DFT results

Task: estimate the HSE result for a Rh dopant on a Ti site in tetragonal strontium titanium oxide (I4/mcm) (charge +1, spin 1, about C1 symmetry, nucleus: Ti with 6 O at 1.85 to 2.14 Å, 3.99 Å from the atom with the most spin, mean of 2 alike) (remark: hardly checked against measurements for such a metal; some of the distortion may be the host's own).
Answer: ⁴⁷Ti hyperfine matrix eigenvalue with the smallest absolute value 0.50 MHz, principal titanium-47 hyperfine parameter of intermediate magnitude 0.56 MHz, principal value of A(⁴⁷Ti) with the largest magnitude 0.58 MHz and core spin-polarisation contribution to the ⁴⁷Ti Fermi contact term -0.16 MHz

Q: What does r²SCAN+rVV10 give for a surface F atom (bonded to Hf; 0.5 Å below the adsorbate-free surface's top heavy atom) beside intact adsorbed EtCOOH on fluorinated (-111) face of monoclinic-phase HfO2 carrying 18.3 fluorine atoms per square nanometer (0.76 nm⁻² coverage) (remark: the surface is metastable, as it has a lower form; a bond of the surface opens)?
A: The bond length d(F-Hf) is 1.91 angstrom.

Q: What does r²SCAN+rVV10//rev-vdW-DF2 give for Ru/Si-terminated CsCl-type RuSi(110) precovered with 4.1 I per nm², with Ru(CO)4 adsorbed (slab area 0.97 × 10⁻¹⁴ cm² per cell) (remark: the same calculation in rev-vdW-DF2 missed its lab check on clean surfaces; it may split as it lands)?
A: The adsorption energy penalty vs. the clean surface (positive = weaker binding) is 1.07 eV.

Q: What does r²SCAN give for a F dopant on a N site neighboring a Zn dopant on a Ga site in wurtzite gallium(III) nitride (P63mc) (charge -1, atom: F with 2 Ga at 1.89 to 2.14 Å and 1 Zn at 2.08 Å, part of the defect)?
A: The QTAIM atomic charge of F in the ground state is -0.84 e.

Task: estimate the PBEsol ΔSCF on r²SCAN geometries result for an added N atom (bonded to 2 Hf at 2.01 to 2.08 Å and 2 Zr at 2.07 to 2.40 Å; 4.0 Å into the orthorhombic Hf0.5Zr0.5O2 from the electrode's outer plane that the polarization points towards) at N on O's site (4.0 Å into the orthorhombic Hf0.5Zr0.5O2 from the electrode's outer plane that the polarization points towards) in a stack of TiN(111)/o-Hf0.5Zr0.5O2/TiN(111) heterostructure with extra O at an areal density of 5.6 nm⁻² (remark: atoms' shifts narrowly missed their lab check; one small model of the interface; the oxide has a head-to-head domain wall).
Answer: N 1s BE (vs. EF, calibrated to one measured line) 396.89 eV, ΔEB(N 1s) relative to the electrode-interior average without the defect -0.35 eV, N 1s ΔBE (initial-state part, ref. mean BE inside the electrode without the defect) -0.91 eV and N 1s CLS, final-state part (ref. electrode interior mean, no defect) 0.56 eV

Task: estimate the RPBE result for diffusion of the Si vacancy along the (114)[1-10] symmetric tilt grain boundary in C11b MoSi2 (remark: not checked against measurements).
Answer: migration barrier in the easiest direction minus the bulk's, plus the segregation energy -2.16 eV

Q: What does harmonic transition-state theory on rev-vdW-DF2 give for H abstraction from cod, Cu(hfac)(cod)* → Cu(cyclo[CH2CH2CHCHCH2CHCHCH])(hfac)* + H*, on CH3-covered (3.8 nm⁻²) θ-CuAl2(001) terminated by Al (1.83 nm² cell, cod: 1,5-cyclooctadiene, hfac: hexafluoroacetylacetonate) (remark: this method missed its lab check on clean surfaces' barriers; the surface itself rearranges; a bond is so stretched that an adsorbate may be little more than its pieces; an adsorbed state may be short-lived; it may split as it lands; the search may have missed a lower arrangement of the layer; may be too fast, as any rise to the separated fragments isn't counted)?
A: The base-10 logarithm of the forward reaction rate constant in s⁻¹ at 200 °C is -4.3, the base-10 logarithm of the forward reaction rate constant in s⁻¹ at 300 °C is -1.2 and the base-10 logarithm of the forward reaction rate constant in s⁻¹ at 400 °C is 1.0.

Q: What does HSE06 ΔSCF on r²SCAN+rVV10 geometries give for a Sn atom (in C6H18N3Sn; bonded to 3 N, and to 2 O of the surface) of the adsorbed product of the step Sn(NMe2)4 → Sn(NMe2)3* + NMe2* on clean wz-ZnO(10-10) surface (0.75 nm⁻² coverage) (remark: its lab check passed, but had no case like this; its calibration, in a metal, may not carry over; the product may have lower forms)?
A: The BE(Sn 3d5/2) relative to E_vac of the surface prior to adsorption (single-line experimental calibration) is 492.32 eV.

Q: What does HSE06 on r²SCAN geometries give for a Zn atom (bonded to 4 O; 3.78 Å from the defect) at an O vacancy holding one H (charge +1; as H on metal; the missing O was bonded to 3 Ga; nearest metals Ga at 1.6 Å, Ga at 2.7 Å, Ga at 3.2 Å, Ga at 3.4 Å and Zn at 3.4 Å) in amorphous Ga-Zn oxide (Ga:Zn = 2:1) (remark: such values missed their lab check; a learned potential made the glass)?
A: The QCC C_Q for Zn-67 is 25.0 MHz.

Task: estimate the r²SCAN result for an O atom (bonded to 1 In, 2 Ga and 1 Zn; to 1 In and 2 Ga without the defect; 3.83 Å from the defect) at an O vacancy holding one H (charge -1; as H on metal; the missing O was bonded to 1 In and 2 Ga; nearest metals In at 1.7 Å, Ga at 1.9 Å, Ga at 1.9 Å, Ga at 3.2 Å and Ga at 3.6 Å) in a-InGaZnO (In:Ga:Zn = 1:4:1) (remark: such values missed their lab check; a learned potential made the glass; metals trap two of the electrons, and in HSE06 such forms are almost never as stable as charge +1).
Answer: ¹⁷O NMR quadrupolar coupling parameter C_Q 4.26 MHz and asymmetry ηQ of the quadrupole coupling tensor 0.67

Task: estimate the r²SCAN result for an O atom (bonded to 3 In and 1 Zn; to 4 In without the defect; 3.85 Å from the defect) at interstitial H (charge +1; as a hydroxyl; nearest metals Zn at 2.5 Å, In at 2.8 Å, In at 2.9 Å, In at 3.0 Å and In at 3.0 Å) in amorphous In-Ga-Zn oxide (In:Ga:Zn = 10:1:1) (remark: not checked against measurements; a learned potential made the glass; the structure isn't a minimum in HSE06; includes a lasting rearrangement of the glass; without the cell's charged background, about 0.2 eV higher per unit of positive charge; with the core hole its sign may differ).
Answer: initial-state O 1s core-level shift (CLS) from the mean O binding energy in the defect-free film 0.07 eV and change in the atom's initial-state O 1s binding energy on introducing the defect 0.09 eV

Task: estimate the r²SCAN result for an O atom (bonded to 2 In and 1 Ga; 2.51 Å from the defect) at an O vacancy with one H 3.6 Å away (charge -1; as H on metal; the missing O was bonded to 3 In; the metals nearest to the vacant site are Ga at 1.7 Å, In at 1.7 Å, In at 2.3 Å, In at 3.1 Å and In at 3.1 Å) in a-InGaZnO (In:Ga:Zn = 3:1:1) (remark: not checked against measurements; a learned potential made the glass; it may ionize in a larger cell; metals trap two of the electrons, and in HSE06 such forms are almost never as stable as charge +1; without the cell's charged background, about 0.2 eV higher per unit of positive charge; with the core hole its sign may differ).
Answer: initial-state O 1s core-level shift (CLS) from the mean O binding energy in the defect-free film -0.12 eV and change in the atom's initial-state O 1s binding energy on introducing the defect 0.06 eV